Formula, Symmetry, Method, Result
BaU2O6, P4/mmm, r2SCAN+U, density 7.42 g/cm³; energy above competing phases 9 meV/atom
Al2MoTe4, "P422, tetragonal", r2SCAN+rVV10, volume 29.9 Å³/atom